Fe segregated at the Σ5 (210)[001] symmetric tilt grain boundary in bcc Mo, one solute per 0.89 nm² of boundary area by r2SCAN (remark: only its sign was checked against measurements) -> effect of solute on work of separation, per solute atom, Rice-Wang (positive = cohesion-enhancing, negative = embrittling), without solute rearrangement to other surface sites -0.32 eV, Δ(2γ_int), solute left at its as-cleaved site -0.06 J/m²
Re segregated at the Σ5 (210)[001] symmetric tilt grain boundary in fcc Cu, one solute per 0.86 nm² of boundary area by RPBE (remark: only its sign in r2SCAN was checked against measurements) -> effect of solute on work of separation, per solute atom, Rice-Wang (positive = cohesion-enhancing, negative = embrittling), without solute rearrangement to other surface sites 1.46 eV